Computed values

Q: What does r2SCAN give for a neutral C vacancy in ZrNbCN in P4/mmm (32-atom cell)?
A: The mean outward shift of the defect site's first shell of neighbours is 0.114 Å and the largest shift of a host atom is 0.139 Å.

Q: What does PBEsol give for V_N⁰ (next to 3 In and 3 Sc) in trigonal AlInScN3 in P3m1, no. 156 (24-atom supercell at -1.5% (0001) epitaxial strain)?
A: The mean outward shift of the defect site's first shell of neighbours is 0.000 Å and the largest shift of a host atom is 0.050 Å.

Task: estimate the PBEsol result for V_S⁰ in trigonal TiHfSO in P3m1, no. 156 (36 atoms per supercell).
Answer: mean outward shift of the defect site's first shell of neighbours -0.038 Å and largest shift of a host atom 0.072 Å

Q: What does PBE give for a neutral In-on-Ga antisite (site 1 of 3) in In2Ga3AlN6 in Pm (24-atom cell)?
A: The mean outward shift of the defect site's first shell of neighbours is 0.134 Å and the largest shift of a host atom is 0.149 Å.

Q: What does r2SCAN give for V_Pt⁰ in cubic Ni6PtFe in Fm-3m, no. 225 (32 atoms per supercell)?
A: The mean outward shift of the defect site's first shell of neighbours is -0.045 Å and the largest shift of a host atom is 0.045 Å.

Task: estimate the rev-vdW-DF2 result for V_W⁰ (site 2 of 2) in hexagonal MoW3Te8 in P-6m2, no. 187 (36 atoms per supercell).
Answer: mean outward shift of the defect site's first shell of neighbours -0.070 Å and largest shift of a host atom 0.073 Å

Task: estimate the PBE result for V_Te⁰ (next to 4 Zn) in trigonal ZnMgTe2 in P3m1, no. 156 (32 atoms per supercell).
Answer: mean outward shift of the defect site's first shell of neighbours -0.053 Å and largest shift of a host atom 1.543 Å

Q: What does PBEsol give for V_Al⁰ in orthorhombic Al2In3P5 in Imm2, no. 44 (30 atoms per supercell)?
A: The mean outward shift of the defect site's first shell of neighbours is -0.231 Å and the largest shift of a host atom is 0.386 Å.

Task: estimate the PBE result for V_Te⁰ (site 2 of 6) in monoclinic BiSb3Te6 in Cm, no. 8 (30 atoms per supercell).
Answer: mean outward shift of the defect site's first shell of neighbours -0.139 Å and largest shift of a host atom 0.467 Å

Q: What does PBEsol give for V_Ti⁰ in A15 Ti3Sb (32 atoms per supercell)?
A: The mean outward shift of the defect site's first shell of neighbours is 0.007 Å and the largest shift of a host atom is 0.220 Å.

Task: estimate the PBE result for V_Sn⁰ in cubic SnGe7 in P-43m, no. 215 (32 atoms per supercell).
Answer: mean outward shift of the defect site's first shell of neighbours -0.424 Å and largest shift of a host atom 0.424 Å

Q: What does PBEsol give for V_C⁰ in trigonal Nb4CN3 in P-3m1, no. 164 (32 atoms per supercell)?
A: The mean outward shift of the defect site's first shell of neighbours is 0.018 Å and the largest shift of a host atom is 0.036 Å.